1. Mo₃W₅N₈ [C2/m]: r2SCAN+D3(BJ)-ATM (remark: doubtful: it includes the strain energy of another functional's geometry) mixing energy relative to MoN and WN in the P63/mmc structure 3.560 meV/atom
2. MoSi₂O₆ [C2/c]: PBEsol a 9.832 Å, b 8.534 Å, cell parameter along the c axis 5.132 Å
3. CdHgSTe [Pm], neutral Te-on-S antisite (next to 2 Cd and 2 Hg), 24-atom cell: r2SCAN-L calculated highest occupied to lowest unoccupied eigenvalue gap 0.037 eV
4. Fr₂CuF₅ [P4/mmm]: r2SCAN a 6.697 Å, cell parameter along the c axis 4.018 Å